Calculated properties

SiMe3(NEt2) adsorbed on Ru(0001), with a full layer of H in fcc hollows, 0.99 intact molecules per nm² by r2SCAN+rVV10 (remark: at best metastable, as a reacted form is lower in r2SCAN+rVV10) → shortest adsorbate-surface H(ads)···Ru(surf) contact (non-bonded) 2.69 Å, maximum change in C–H bond length upon adsorption 0.016 Å, maximum change in Si–N bond length upon adsorption 0.015 Å
a-Si3N4 with 4.3 NH2/nm² and 4.3 NH/nm², butanethiol adsorbed, surface cell area 1.16 nm² by rev-vdW-DF2//r2SCAN+rVV10 (remark: not checked against measurements; one patch of a glass that a learned potential made; the slab has a lower form) → adsorption energy for molecular (undissociated) adsorption, negative if favourable -0.71 eV
bixbyite In2O3 (space group Ia-3), Zn on In's site next to a vacancy of In, charge -1, spin 1/2, on the In site with 6 O at a mean 2.18 Å and the In site with 6 O at a mean 2.19 Å, about C1 symmetry, nucleus: In with 6 O at 2.11 to 2.47 Å, 2.47 Å from the atom with the most spin by DD-PBE0 on HSE06 geometries (remark: the isotropic part lacks core polarization) → indium-115 isotropic HFC constant -33.8 MHz, axial component of the ¹¹⁵In hyperfine tensor, (A∥ − a_iso)/2 0.37 MHz
gas-phase ion-pair formation e⁻ + Mg(NMe2)(OH) → Mg(OH)⁺ + NMe2⁻ + e⁻ by B2GP-PLYP-D3(BJ)//ωB97X-D3(BJ) (remark: not checked against measurements) → thermodynamic threshold (T = 0 K) 9.84 eV
amorphous indium-zinc oxide (1:1 In:Zn), O atom (neighbours In at 2.11 Å (which has 5 O), In at 2.18 Å (5 O), In at 2.28 Å (5 O), In at 2.46 Å (6 O)), melt-quench model no. 3, without defects, 1 eV smearing, energy calibration from the experimental ZnO peak position by r2SCAN with half a core hole (remark: not checked against measurements; a learned potential made the glass) → O K-edge XAS peak cross-section (1st of 2 peaks) 1.12 Mb, O K-edge absorption cross section at the 2nd of 2 peaks 0.30 Mb
4H-silicon carbide, H(i)-N(C) associate, 4H polytype, charge +1, spin 1/2, on the quasi-cubic site of C, about Cs symmetry, nucleus: Si with 4 C at 1.88 to 1.91 Å and 1 H at 2.00 Å, 2.0 Å from the atom with the most spin by r2SCAN on HSE06 geometries (remark: this charge is never the stable one; the isotropic part lacks core polarization) → isotropic hyperfine constant a(²⁹Si) -44.7 MHz, ²⁹Si anisotropic HFCC A_aniso (A∥ = A_iso + 2A_aniso) 0.86 MHz
clean Si(001)-2×1, reaction SiH3Cl(g) → SiH2Cl* + H* (dissociative adsorption) at the two atoms of one dimer (bare Si and bare Si), 2.36 nm² cell by rev-vdW-DF2//r2SCAN+rVV10 (remark: not checked against measurements) → E_ads before reaction (negative = bound) -0.42 eV, product energy referenced to the separated reactants -2.14 eV
zinc-blende ZnS(110), with one H2S for each top Zn, a third of them split into SH and H, reaction S-H* + Hf(NMe2)4 → S-Hf(NMe2)3* + HNMe2 (first ligand exchange), 1.22 nm² supercell by HSE06-D3(BJ)//r2SCAN+rVV10 (remark: r2SCAN+rVV10 missed its lab check on barriers; no saddle was found; the barrier from the intact adsorbed state is unknown; the reference surface relaxed to a lower form) → overall activation energy, largest rise from any state to a later one, with desorption included 0.55 eV
Y-terminated D019 Al3Y(10-10) with a flat, clean surface, termination with the outermost layer 0.24 Å above the (Al) layer beneath it, primitive surface unit cell by r2SCAN (remark: not checked against measurements) → interband reflection probability of electrons 0.05
rutile (titanium dioxide), Cu(Ti) defect, charge -1, spin 1, about D2h symmetry, nucleus: Cu with 6 O at 1.99 Å, part of the defect and with the most spin by r2SCAN on HSE06 geometries → net spin within the atom's Voronoi cell 1.010 electrons
isolated Co adatom on Cu(111) under 1.5% biaxial compressive strain by PBEsol (remark: the same calculation in r2SCAN+rVV10 missed its lab check on metal adatoms) → Ead, free-atom reference (negative for exothermic adsorption) -3.290 eV
Cl on O's site in amorphous InGaZnO4 of low density (4.75 g/cm³) by HSE06 (remark: a learned potential made the glass; not checked against measurements; some of its traps are shallow in r2SCAN, and may ionise in a larger cell) → standard deviation of the (+1/-1) charge transition level over sites 0.20 eV
thermal ALD cycle MoF6 → purge → SiH2I2 → purge for Mo3Si on the Si-terminated (110) surface of Mo3Si, doses: 10 Pa for 2 s then 100 Pa for 10 s, with 5 s purges by a mean-field microkinetic model on r2SCAN+rVV10//rev-vdW-DF2 (worse than guessing on published processes) (remark: this model missed its lab check; some by-products' volatility is assumed; saturation is unsure, as dense layers rebuild the surface; self-limited growth, off the film's composition; the amount may depend on the film's assumed reach) → net growth per cycle (GPC) of Mo at 200 °C 13 atoms/nm², net growth per cycle (GPC) of Si at 200 °C 26 atoms/nm², net growth per cycle (GPC) of Mo at 300 °C 12 atoms/nm², net growth per cycle (GPC) of Si at 300 °C 23 atoms/nm², net growth per cycle (GPC) of Mo at 400 °C 15 atoms/nm², net growth per cycle (GPC) of Si at 400 °C 30 atoms/nm²
carbon (space group Fd-3m), Ti(C) defect, 1 × 10²⁰ neutral defects per cubic centimeter by r2SCAN + T-matrix and Boltzmann transport (remark: this method missed its lab check) → κL reduction at 300 K 77 %, increase in thermal resistivity at 300 K 1.4 m K/kW
3-layer WSe2 nanosheet with AbA BaB AbA interlayer registry, bottom-up stacking notation, uppercase anions by LDA (remark: not checked against measurements) → vertical distance between the adjacent surface atomic planes of layers 1 and 2, counted from the bottom 3.069 Å, vertical distance between the adjacent surface atomic planes of layers 2 and 3, counted from the bottom 3.069 Å
HNEt2 adsorbed on bare cubic TaN(100), distorted, 0.65 intact molecules per nm² by vdW-DF2 (remark: the same calculation in r2SCAN+rVV10 missed its lab check; the thin slab distorts; the surface is metastable, as it has a lower form) → adsorption energy, negative when adsorption is favourable -1.22 eV